We ran DD-PBE0 on N on O's site in amorphous InGaZnO4 of low density (5.24 g/cm³) (at an O site originally bonded to Zn at 2.00 Å, In at 2.04 Å, In at 2.05 Å) (remark: a learned potential made the glass; not checked against measurements, and a related check on crystals missed; a single hole may be bound too weakly; one site in one model) and found that its effective electron correlation energy (U) is -0.26 eV.
We ran r²SCAN on N on C's site at the threading edge (a-type) dislocation in SiC (carborundum) in No. 186 (polytype 4H, 1/3⟨11-20⟩(1-100) slip system, ξ = [0001], minimum-energy core among those found, linear defect density of 1 per 10.1 Å) and found that its N nearest-neighbour distance at the dislocation core (q = -1) is 1.71 angstrom, its Löwdin Q(N), core site, charge state -1 is -0.97 e, its distance from the dislocation core center to the most stable site, q = -1 is 2.1 angstrom and its ΔV/V (Voronoi) of its most favorable site in the clean core (q = -1) is 17.8 %.
We ran DD-RSH-CAM on a Zr-on-B substitution (Zr_B) in c-boron monophosphide (remark: this method missed its lab check on levels) and found that its ZPL for capture of a valence-band hole (initial charge state 0) is 1.62 eV.
We ran TASK on r²SCAN geometries on P-doped 4H-SiC (P6₃mc, 1.3×10²¹ cm⁻³, 2.78% of C sites substituted) (neutral impurity under periodic boundary conditions, hexagonal-layer site surrounded by 4 Si, site-symmetry group 3m, cell held at the undoped r2SCAN lattice, without spin-orbit coupling) (remark: not checked against measurements; another form is close in energy, and other methods may prefer it) and found that its number of conduction electrons per impurity atom is 1.
When gaseous Ir(CO)3(NO)⁺ (doublet, cation of: tricarbonyl(nitrosyl)iridium) is calculated with ωB97X-D3(BJ), the largest carbon–iridium–nitrogen bond angle is 179 degrees.
When a free-standing (001) film of 6 cation layers cut from polar orthorhombic (Pca21) HfO2 (polar axis c, with 2 × (F⁻ added on the positive face and O replaced by F on the negative face) per 26 Å² cell, faces named by its polarization as cut) is calculated with LDA on r²SCAN+rVV10 geometries (remark: not checked against measurements; the film left that phase as it relaxed, and what it became depends on the search), the surface excess energy per unit area, averaged over the top and bottom surfaces and referenced to the crystal and free HF and H2O at 0 K is -0.081 J/m², the E − E_ref (ref.: bulk monoclinic P21/c with isolated HF and H2O at 0 K) is 26.6 meV per cation and the vacuum level difference between the polar faces (positive minus negative) is 0.00 eV.
We ran a collision-limit estimate on ωB97M(2)//PBE0-D3(BJ) on the gas-phase reaction Ti(NHEt)(NMe2)3 → Ti(NMe2)3 + NHEt (remark: not checked against measurements) and found that its log10 of an upper bound on the high-pressure rate constant in s⁻¹ at 200 °C is -20.7, its log10 of an upper bound on the high-pressure rate constant in s⁻¹ at 300 °C is -13.6 and its log10 of an upper bound on the high-pressure rate constant in s⁻¹ at 400 °C is -8.7.
We ran DD-RSH-CAM on an interstitial Ti atom (Ti_i) in ordered In0.125Al0.875N in No. 8 (ordered alloy) (remark: a lower state may be missing; a further charge may be stable; this method missed its lab check) and found that its maximum stable charge state, q_max is 4 e and its lower limit of the stable charge states is 0.00 e.
When the reaction Mg-O-H* + HfCl4 → Mg-O-HfCl3* + HCl (next cycle's ligand exchange; following O-H* + MgCp2 → O-Mg(C5H5)* + CpH and then O-Mg(C5H5)* + H2O → O-Mg(OH)* + CpH; the grafted Mg is bonded to two O and one OH of the surface) on α-cristobalite SiO2(101) with 4.9 single silanols per nm² (1.63 nm² cell) is calculated with transition-state theory on r²SCAN+rVV10 (remark: this method missed its lab check on barriers; other bonds change too; the products lie above the transition state; the reference surface relaxed to a lower form), the log10 of the surface reaction rate constant in s⁻¹, starting from the adsorbed state, at 100 °C is -11.2, the log10 of the surface reaction rate constant in s⁻¹, starting from the adsorbed state, at 200 °C is -6.0, the log10 of the surface reaction rate constant in s⁻¹, starting from the adsorbed state, at 300 °C is -2.5 and the log10 of the surface reaction rate constant in s⁻¹, starting from the adsorbed state, at 400 °C is -0.1.
We ran DD-RSH-CAM on a Ca-on-W substitution (Ca_W) in 2H-tungsten(IV) sulfide in No. 194 and found that its ZPL for capture of a valence-band hole (initial charge state -2) is 0.84 eV, its lattice relaxation energy for hole capture by the -2 charge state is 0.11 eV, its mean phonon energy E_ph for capture of a hole by the -2 charge state is 16 meV, its lower-bound Huang-Rhys factor for capture of a hole by the defect with charge -2 is 6.9, its classical barrier height E_b for nonradiative h⁺ capture at q = -2 is 1.20 eV and its luminescence band maximum for radiative capture of a hole by the defect with charge -2 is 0.73 eV.
When the bond-cleaving attack of HF, accompanied by H3PO4, on the Si–N bond of the Si3N4 cluster model Si(NHSiH3)3-NH2 in water (associative mechanism, 3 additional explicit waters, preformed etchant complex at 1 mol/L) is calculated with ωB97M-V/C-PCM//B3LYP-D4 (remark: this method missed its lab check), the reactant-complex free energy at 25 °C, referenced to the free reactants is 0.0 kJ mol⁻¹, the first transition-state free energy referenced to the reactants at infinite separation (silicon–oxygen bond formation, 25 °C) is 17.1 kJ mol⁻¹, the free energy of intermediate 1 (adduct) at 25 °C with respect to the separated reactants is -2.0 kJ mol⁻¹, the Gibbs free energy change from the isolated reactants to the second transition state (hydrogen transfer) at 25 °C is 5.8 kJ mol⁻¹, the Gibbs free energy of the second intermediate (adduct) relative to the separated reactants at 25 °C is -12.5 kJ mol⁻¹ and the relative Gibbs energy of transition state 3 (Si-F formation and 2 H transfers, separated reactants = 0, 25 °C) is 33.5 kJ mol⁻¹.
We ran PBE0-D3(BJ) on the gas-phase reaction Ga(NEtMe)3 + NH3 → Ga(NH2)(NEtMe)2 + HNEtMe (remark: not checked against measurements; the saddle lies below the separated products; the reactants first form a complex; the barrier from the reactants' complex may be much higher) and found that its ΔH‡ (298 K), one step, relative to separated reactants is -17.1 kJ mol⁻¹ and its Eyring activation entropy of one step at 298 K and 1 bar, with separated reactants as reference is -163 J/(mol K).
When the reaction Hf* + 4 F* + 2 Zn(C2H5)2(g) → Hf vacancy + HfF2(C2H5)2(g) + 2 ZnF(C2H5)(g) at a top Hf atom (originally bonded to 6 F) on amorphous HfF4 model (1.39 nm² supercell) is calculated with ωB97M-V//r²SCAN+rVV10 (remark: r2SCAN+rVV10 missed its lab check on which materials etch; one site of one small amorphous model), the overall ΔE per removed atom is 5.27 eV.
When the reaction Si-N + H2O → Si-OH + H-N of one molecule with one Si-N bond in amorphous-phase Hf2Si2O5N2 (for a single 1.69 Å bond selected for its low transition-state energy, attacked Si coordinated by 3 O and 1 N, leaving N by 1 Si and 3 Hf at 95°, 97° and 138° to that bond) is calculated with PBE0-D3(BJ) on r²SCAN+rVV10 geometries (remark: a learned potential made the glass; the attacked bond doesn't fully break), the calculated E_g (Γ point, TS) is 4.95 eV and the calculated supercell band gap at Γ in the product state is 5.00 eV.
When aqueous [Ta(O2)2(OH)(H2O)3] (dodecahedral, singlet, ligand bound by 4 O; ligand, in any protonation state: peroxide) is calculated with ωB97M-V/SMD//B3LYP-D4 with 12 explicit outer waters, the Σq_IAO(outer H2O) is 0.15 e.
We ran r²SCAN with semicore states on a Zn atom (bonded to 5 O at 2.00 to 2.12 Å) in amorphous InGaZnO_x (In/Ga/Zn molar ratio 1/3/2) (quenched sample no. 4, free of defects) (remark: such values missed their lab check; a learned potential made the glass) and found that its ⁶⁷Zn quadrupolar coupling constant C_Q is -15.5 MHz.
When the reaction [C5H4N]* + Mo(NtBu)2(NMe2)2 → NMe2* + [C5H4N]Mo(NtBu)2(NMe2)* (Mo(NtBu)2(NMe2)2 = bis(tert-butylimido)bis(dimethylamido)molybdenum) at a full inhibitor layer of pyridine (bound by pyridine → C5H4N* + ½ H2; 4.6 per nm²) on clean (110) facet of Mo (cell footprint 1.54 nm², gas pressure set to 10 Pa) is calculated with transition-state theory on rev-vdW-DF2//r²SCAN+rVV10 (remark: not checked against measurements; from a constrained structure, not a true saddle; the final products' energy is unknown; with estimated vibrations), the log10 of the site-normalized net reaction rate in s⁻¹ at 150 °C, with competing channels neglected is -60.7, the log10 of the site-normalized net reaction rate in s⁻¹ at 250 °C, with competing channels neglected is -50.4 and the log10 of the site-normalized net reaction rate in s⁻¹ at 350 °C, with competing channels neglected is -43.3.
When an H atom (of a hydroxyl; nearest O at 0.982 and 1.88 Å; its O has In at 2.20 Å (which has 6 O), In at 2.29 Å (5 O)) at interstitial H (charge -1; as a hydroxyl; nearest metals In at 2.5 Å, In at 2.6 Å, In at 2.6 Å, In at 2.7 Å and Zn at 3.4 Å) in amorphous InGaZnO_x (In/Ga/Zn molar ratio 5/1/3) is calculated with LAK on r²SCAN geometries (remark: such values missed their lab check, which had only other elements; a learned potential made the glass; it may ionize in a larger cell; metals trap two of the electrons, and in HSE06 such forms are almost never as stable as charge +1; includes a lasting rearrangement of the glass), the nuclear quadrupole coupling constant C_Q of ²H is 0.240 MHz and the asymmetry parameter η of the electric field gradient tensor is 0.09.
When the reaction CH3I* → CH3* + I* on Si-terminated tetragonal WSi2(112) is calculated with rev-vdW-DF2, the breaking C-I bond distance at the TS is 2.54 angstrom, the ν‡ (magnitude of the imaginary frequency, fixed slab) is 319 cm⁻¹, the total net Bader charge of the adsorbed species in the TS geometry is -0.12 e and the ZPE(TS) − ZPE(reactant state) is -0.04 eV.
When the surface reaction CCCCC_ads → CCC_ads + C2_ads over Ru(10-15) is calculated with RPBE//rev-vdW-DF2 (remark: not checked against measurements), the ΔE_rxn (species adsorbed separately) is -0.88 eV.
We ran r²SCAN+rVV10 on InMe3 adsorbed on bare anatase TiO2(101) (molecular adsorption, coverage 0.86 nm⁻²) (remark: not checked against measurements) and found that its adsorption energy (negative if bound) is -1.20 eV.
We ran harmonic transition-state theory on rev-vdW-DF2 on H2O* + Br* → HBr* + OH* on the Mo/N-terminated β-Mo2N(001) surface (remark: this method missed its lab check on barriers; only an estimate, as no saddle converged) and found that its log10 k_fwd (s⁻¹ per site, unit coverages) at 200 °C is -2.8, its log10 k_fwd (s⁻¹ per site, unit coverages) at 300 °C is -0.1 and its log10 k_fwd (s⁻¹ per site, unit coverages) at 400 °C is 1.8.
We ran CCSD(T)//ωB97X-D3(BJ) on the gas-phase dissociation ZrCl3(OMe) → ZrCl2(OMe) + Cl (remark: not checked against measurements) and found that its bond cleavage energy at 0 K is 4.99 eV.
We ran scalar-relativistic Hartree-Fock on a pair of neutral He and Hg atoms in vacuum (lowest state found, E(AB) − E(A) − E(B)) (remark: not checked against measurements) and found that its interaction energy at a separation of 0.1 Å is 9734.0 eV, its interaction energy at a separation of 0.125 Å is 6628.5 eV, its interaction energy at a separation of 0.15 Å is 4713.4 eV, its interaction energy at a separation of 0.2 Å is 2614.3 eV, its interaction energy at a separation of 0.25 Å is 1608.7 eV and its interaction energy at a separation of 0.3 Å is 1065.4 eV.